Simulation summary

## Ca$_3$YAl$_8$ (space group P3m1), Ti on the Ca site (next to 12 Al and 4 Ca), 1 of 9 replaced
PBEsol results
substitutional energy: 0.80 eV

## L10 AuCu (space group P4/mmm), (101) surface, 15.5 Å film
PBEsol results
remark: doubtful
electronic density of states near the Fermi level (within about 0.2 eV): 0.288 states/eV per atom

## Ti3Ir (space group Immm)
HSE06 results
remark: doubtful: it includes the strain energy of another functional's geometry
formation energy from the elements: -0.64 eV atom⁻¹

## MgZn3O4, (100) film, about 11 Å thick
HSE06 results
electron affinity (EA): 2.86 eV

## V3Ru2 (space group P4/mmm), (110) surface, 8.4 Å film
r²SCAN results
average nearest-neighbor distance: 2.499 Å
slab thickness between the outermost nuclei: 6.488 Å
separation of the closest pair of atoms: 2.406 Å

## HoSI (space group Pmmn), free-standing 2D crystal, 1-layer
rVV10 results
net magnetic moment μ: 1.33 Bohr magnetons per atom

## Pt2Te3 (space group C2/m), Li substituting for Pt (next to 3 Pt and 3 Te), 1 in 12
HSE06 results
remark: doubtful: it includes the strain energy of another functional's geometry
substitutional energy: 1.00 eV

## GaBiTe$_2$ (space group R$\bar{3}$m), S on the Te site, 1 of 14 replaced
r²SCAN results
remark: doubtful
substitutional energy: -0.23 eV